Computed values

Q: What does HSE06 give for a neutral Mo-on-Y antisite (site 1 of 2) in Y2SiMoO8 (C2) (24-atom cell, from the pure elements) (remark: doubtful: it includes the strain energy of another functional's geometry)?
A: The defect formation energy is 6.97 eV.

Q: What does PBEsol give for monoclinic ordered Ta0.25Nb1.75N3 (Pm)?
A: The volume is 9.8 Å³ per atom.

Task: estimate the HSE06 result for a (10-10) slab of trigonal Y3PBi2 (P-3m1) (thickness t = 14.6 Å).
Answer: theoretical band gap 0.00 eV

Q: What does r2SCAN+D3(BJ) give for chlorine replacing selenium (site 5 of 5) in trigonal ZrSSe (P3m1) (1/15 substitution)?
A: The substitution energy is -0.67 eV.

Task: estimate the PBEsol+SOC result for a (1 0 0) slab of tetragonal NiFeCaAs2 (I-4m2) (thickness t = 4.0 Å) (remark: not the ground state).
Answer: theoretical band gap 0.00 eV

Task: estimate the rVV10 result for a two-dimensional (2D) nanosheet of trigonal CoS2O6F2 (P-3) (1-layer).
Answer: electron affinity 5.76 eV

Q: What does PBEsol give for a (11-20) slab of rhombohedral ordered Mg0.25Zn0.75Rh (R-3m) (thickness t = 10.6 Å)?
A: The work function is 4.75 eV.

Task: estimate the HSE06 result for carbon replacing nitrogen in hexagonal SnSc3N2 (P63/mmc) (1/12 substitution).
Answer: substitution energy 2.32 eV